Task: estimate the HISS result for a (100) thin film of Sn₃ScMg₂ (~9 Å thick ({110} of the parent tetragonal lattice)).
Answer: density of states within about 0.2 eV of the Fermi level 0.444 states/eV per atom

Task: estimate the WC result for the Nb₄Ti(100) surface in C2/m, no. 12 (13.4 Å thick layer).
Answer: density of states within about 0.2 eV of the Fermi level 1.388 states/eV per atom

Task: estimate the r²SCAN result for the Pd₃ScCa₂(101) surface in P4/mmm, no. 123 (9.6 Å thick layer).
Answer: density of states within about 0.2 eV of the Fermi level 0.570 states/eV per atom

Task: estimate the N12 result for the AlLuSi(110) surface in Cmcm, no. 63 (14.7 Å thick layer).
Answer: density of states within about 0.2 eV of the Fermi level 0.410 states/eV per atom

Q: What does r²SCAN give for the Y₆CSe₅(010) surface in C2/m, no. 12 (11.9 Å thick layer)?
A: The density of states within about 0.2 eV of the Fermi level is 0.628 states/eV per atom.

Q: What does GGA-PBEsol give for the PbTe₃(100) surface in P4/nmm, no. 129 (6.7 Å thick layer) (remark: doubtful)?
A: The density of states within about 0.2 eV of the Fermi level is 0.297 states/eV per atom.

Q: What does r²SCAN+SOC give for the In₂RhIr(110) surface in Fm-3m, no. 225 (11.3 Å thick layer)?
A: The density of states within about 0.2 eV of the Fermi level is 0.438 states/eV per atom.

Task: estimate the GGA-PBEsol result for the PtGeSb(001) surface in P2₁/c, no. 14 (11.7 Å thick layer).
Answer: density of states within about 0.2 eV of the Fermi level 0.309 states/eV per atom

Task: estimate the SCAN+rVV10 result for the Fe₂MoV(110) surface in P4/mmm, no. 123 (3.9 Å thick layer) (remark: doubtful).
Answer: density of states within about 0.2 eV of the Fermi level 1.009 states/eV per atom, spin polarisation near the Fermi level -41.93 % and largest spin moment on one atom 2.190 μB

Task: estimate the r²SCAN result for a (11-20) thin film of AgNiPt₂ (approximately 8 Å thick, with Au on the outermost Ag sites).
Answer: density of states within about 0.2 eV of the Fermi level 0.688 states/eV per atom, spin polarisation near the Fermi level -49.94 % and largest spin moment on one atom 1.144 μB

Q: What does BEEF-vdW give for the Sn₃PtRu₂Mg₃(10-10) surface in P-62m, no. 189 (12.9 Å thick layer) (remark: doubtful)?
A: The density of states within about 0.2 eV of the Fermi level is 0.558 states/eV per atom.

Q: What does SCAN+rVV10 give for the (100) surface of NbMoGe4 in C2/m (12.5 Å film)?
A: The density of states within about 0.2 eV of the Fermi level is 0.528 states/eV per atom.

Task: estimate the r²SCAN result for the Ca₄S₃(10-11) surface in R-3m, no. 166 (3.4 Å thick layer).
Answer: density of states within about 0.2 eV of the Fermi level 0.416 states/eV per atom

Q: What does TM give for FePtO₂ in R-3m, no. 166?
A: The density of states within about 0.2 eV of the Fermi level is 0.815 states/eV per atom, the mean Fermi velocity is 2.979 10⁵ m/s, the spin polarisation near the Fermi level is -8.16 % and the largest spin moment on one atom is 3.392 μB.

Q: What does r²SCAN give for Pd₃S₂ in R32, no. 155?
A: The density of states within about 0.2 eV of the Fermi level is 0.362 states/eV per atom.

Task: estimate the GGA-PBEsol result for ordered BaPd₃Ga₀.₅Al₀.₅ in R-3, no. 148.
Answer: density of states within about 0.2 eV of the Fermi level 0.278 states/eV per atom, shear modulus (Hill average) 22.06 GPa, Young's modulus (Hill average) 60.44 GPa, elastic constant C11 128.1 GPa, elastic constant C12 57.92 GPa and elastic constant C13 53.01 GPa

Task: estimate the HSE result for InAu in P6₃/mmc, no. 194.
Answer: density of states within about 0.2 eV of the Fermi level 0.364 states/eV per atom and mean Fermi velocity 11.99 10⁵ m/s

Task: estimate the r²SCAN result for the Zn₄CuAu₂(0001) surface in R-3m, no. 166 (13.6 Å thick layer).
Answer: density of states within about 0.2 eV of the Fermi level 0.255 states/eV per atom

Task: estimate the WC result for the AuPd₈(100) surface in I4/mmm, no. 139 (12.4 Å thick layer) (remark: doubtful).
Answer: density of states within about 0.2 eV of the Fermi level 2.159 states/eV per atom

Q: What does r²SCAN+rVV10 give for the CoLa₃(001) surface in Pnma, no. 62 (16.2 Å thick layer)?
A: The density of states within about 0.2 eV of the Fermi level is 1.113 states/eV per atom.

Q: What does r²SCAN give for the SnIn₅Ag₂(010) surface in Cm, no. 8 (4.8 Å thick layer) (remark: doubtful)?
A: The density of states within about 0.2 eV of the Fermi level is 0.376 states/eV per atom.

Q: What does GGA-PBEsol give for the AlCu₃Ti₂(10-10) surface in P6₃/mmc, no. 194 (12.8 Å thick layer)?
A: The density of states within about 0.2 eV of the Fermi level is 0.854 states/eV per atom, the spin polarisation near the Fermi level is 19.26 % and the largest spin moment on one atom is 1.002 μB.

Task: estimate the HSE result for a (110) thin film of CuNiY (slab thickness of about 9 Å, indexed in the ordered cell, Cu atoms nearest the surface replaced with Zn).
Answer: density of states within about 0.2 eV of the Fermi level 0.439 states/eV per atom

Q: What does HSE give for the Nb₆Ti₂Zr(110) surface in C2/m, no. 12 (8.3 Å thick layer)?
A: The density of states within about 0.2 eV of the Fermi level is 0.875 states/eV per atom.

Q: What does mTASK give for a (100) thin film of PtTe₅ (~10 Å thick)?
A: The density of states within about 0.2 eV of the Fermi level is 0.529 states/eV per atom.

Task: estimate the LDA result for the (110) surface of MgGa5 in C2/m (3.7 Å film).
Answer: density of states within about 0.2 eV of the Fermi level 0.507 states/eV per atom

Task: estimate the r²SCAN result for RuLa₅Se₄ in I4/m, no. 87.
Answer: density of states within about 0.2 eV of the Fermi level 0.807 states/eV per atom

Task: estimate the HSE result for the VWZr₂C₄(11-20) surface in R3m, no. 160 (7.9 Å thick layer).
Answer: density of states within about 0.2 eV of the Fermi level 0.261 states/eV per atom

Q: What does vdW-DF3-opt1 give for the AlCu₄(10-11) surface in P-3m1, no. 164 (9.0 Å thick layer)?
A: The density of states within about 0.2 eV of the Fermi level is 0.378 states/eV per atom.

Q: What does r²SCAN give for ordered YIn₀.₂Al₀.₈ in P4/mmm, no. 123?
A: The density of states within about 0.2 eV of the Fermi level is 0.336 states/eV per atom.

Task: estimate the LDA result for the CsCl-type USb(110) surface (13.0 Å thick layer).
Answer: density of states within about 0.2 eV of the Fermi level 3.352 states/eV per atom, spin polarisation near the Fermi level 80.44 % and largest spin moment on one atom 2.394 μB

Q: What does optB88-vdW give for the BiRhSr(010) surface in P2₁/m, no. 11 (11.3 Å thick layer)?
A: The density of states within about 0.2 eV of the Fermi level is 0.656 states/eV per atom.